Computed values

Q: What does G0W0 with the Bethe-Salpeter equation (from r²SCAN) give for Ba2MgH2O2 (I4/mmm)?
A: The calculated optical band gap (G0W0-BSE) is 4.59 eV, the lowest direct exciton energy (G0W0+BSE) is 4.65 eV and the calculated binding energy of the exciton associated with the optical gap is 0.55 eV.

Q: What does Boltzmann equation in PET-MAD, on a structure that the potential relaxed and DFT didn't give for TlLa2VW2O12 (P-1) (temperature: 300)?
A: The coherence fraction κ_C/κ_L at 300 K (MLIP, BTE) is 56.32 %, the four-phonon scattering fraction for heat-carrying phonons at 300 K (BTE, MLIP) is 11.7 %, the MLIP-BTE mean free path Λ_50 at 50% thermal conductivity accumulation at 300 K is 1.1 nm, the lattice contribution to the a-axis thermal conductivity at 300 K (MLFF + BTE) is 1.01 W m⁻¹ K⁻¹, the lattice thermal conductivity along the b axis at 300 K from the Boltzmann transport equation with a machine-learning potential is 0.78 W m⁻¹ K⁻¹ and the lattice contribution to the c-axis thermal conductivity at 300 K from Boltzmann transport theory with a machine learning potential (MLP) is 0.57 W m⁻¹ K⁻¹.

Q: What does r2SCAN give for LuMn3B2 (P6/mmm)?
A: The mass density is 8.42 g cm⁻³, the decomposition energy (negative if stable) is 48 meV atom⁻¹, the cohesive energy per atom is 4.75 eV atom⁻¹ and the DOS(E_F) is 0.49 per eV per atom.

Task: estimate the r²SCAN+rVV10 result for Sb4TeSe5(0 1 0) (P2_1).
Answer: γ_surf 0.2 J m-2